{"formula": "Rb5SrK2Zn4Ge4", "sg": "P1", "case": "dopants close together", "xc": "r2SCAN meta-GGA", "remark": "doubtful: the reference from which the result counts may be unsound", "interaction energy of the pair (negative for attraction) [eV]": -0.244}
{"formula": "Y6CoBr10", "sg": "P-1", "xc": "r2SCAN+rVV10", "theoretical band gap [eV]": 0.32}
{"formula": "Na2MnSnSe4", "sg": "P-4", "case": "point defect V(Na)^× (site 1 of 2), cell size N_atoms = 32", "xc": "PBEsol+DMFT", "largest lasting moment of a d shell in the paramagnet [μB]": 4.791, "largest instantaneous moment of a d shell [μB]": 4.813}
{"formula": "Sr4Sn2Bi5", "sg": "P2/m", "xc": "DFT (PBEsol)", "density of states within about 0.4 eV of the Fermi level [states/eV per atom]": 0.469}
{"formula": "Rh2Ge", "sg": "Pnma", "case": "(100) face, 10.8 Å thin film", "xc": "r2SCAN meta-GGA", "mean distance to the nearest neighbour [Å]": 2.477, "distance between the film's outermost nuclei [Å]": 10.23, "shortest distance between two atoms [Å]": 2.422}
{"formula": "HfNiAl5", "sg": "P4/mmm", "case": "point defect Zr(Hf), 1 out of 4", "xc": "HSE06 hybrid DFT", "density of states within about 0.4 eV of the Fermi level [states/eV per atom]": 0.299}
{"formula": "CsNiI3", "sg": "P6_3/mmc", "case": "(10-10) face, 13.7 Å thin film", "xc": "DFT (PBEsol)", "remark": "not the ground state", "ionization energy [eV]": 4.20}
{"formula": "TiFe2Al5", "sg": "I4/mmm", "xc": "DFT (PBEsol)", "remark": "doubtful: it relaxed to a cell whose proportions differ from the given one's by over 8%", "lowest optical phonon at the zone centre (negative if imaginary) [cm⁻¹]": 180.2}
{"formula": "NbSn5", "sg": "Pmma", "case": "point defect Ti(Nb), 1 out of 4", "xc": "HSE06 hybrid DFT", "substitution energy [eV]": -0.36}
{"formula": "Co4P4TeSe3", "sg": "Pc", "xc": "r2SCAN meta-GGA", "formation energy [eV/atom]": -0.42}
{"formula": "Ni4Zn3Ge", "sg": "Fmmm", "xc": "HSE06 hybrid DFT", "theoretical band gap [eV]": 0.00}
{"formula": "ZrMoGe", "sg": "Pnma", "case": "(100) face, 3.5 Å thin film", "xc": "r2SCAN meta-GGA", "mean distance to the nearest neighbour [Å]": 2.580, "distance between the film's outermost nuclei [Å]": 2.314, "shortest distance between two atoms [Å]": 2.552}
{"formula": "RbAlPH", "sg": "P63mc", "case": "Sn substituting for P, 1 in 18", "xc": "MACE-MPA-0 (machine-learned potential)", "substitution energy [eV]": 2.01}
{"formula": "CuGaTe2", "case": "(110) thin film, about 8 Å thick, with sulfur in place of the outermost tellurium", "xc": "DFT (PBEsol)", "electron affinity [eV]": 4.06}
{"formula": "Hf2ZrNi2Si3", "sg": "C2/m", "case": "point defect Ag(Ni) (site 1 of 2), 1 out of 12", "xc": "r2SCAN meta-GGA", "substitution energy [eV]": 1.97}
{"formula": "CaP4", "sg": "P21/c", "case": "(010) surface, 7.7 Å film", "xc": "BLYP", "electron affinity [eV]": 3.28}
{"formula": "scheelite-type ScVO4", "sg": "I41/a", "case": "(001) surface, 13.2 Å film", "xc": "HSE06 hybrid DFT", "electron affinity [eV]": 4.82}
{"formula": "Ca3AuIn3Ge2", "sg": "P-62m", "case": "(10-10) surface, 19.0 Å film", "xc": "PET-OMat-S (machine-learned potential)", "surface energy [J/m2]": 0.73}
{"formula": "SrMgCu2", "sg": "P6_3/mmc", "xc": "r2SCAN meta-GGA", "density of states within about 0.4 eV of the Fermi level [states/eV per atom]": 0.443}
{"formula": "LaCu2InO4", "sg": "P-3m1", "case": "(11-20) face, 3.6 Å thin film", "xc": "DFT (PBEsol)", "ionization energy [eV]": 4.42}
{"formula": "LaY2Fe8Ni", "sg": "R3m", "xc": "MACE-MPA-0 (machine-learned potential)", "transverse speed of sound in a polycrystal [km/s]": 2.540, "elastic Debye temperature [K]": 336.4}
{"formula": "Sr2NiTaO6", "sg": "I4/m", "case": "Na substituting for Sr, 1 in 8", "xc": "DFT (PBEsol)", "substitution energy [eV]": 3.68}
{"formula": "KLiHgF6", "sg": "P312", "case": "(11-20) face, 5.4 Å thin film", "xc": "vdW-DF-cx", "ionization energy [eV]": 8.06}
{"formula": "BaYB12", "sg": "Fm-3m", "xc": "DFT (PBEsol)", "density of states within about 0.4 eV of the Fermi level [states/eV per atom]": 0.071}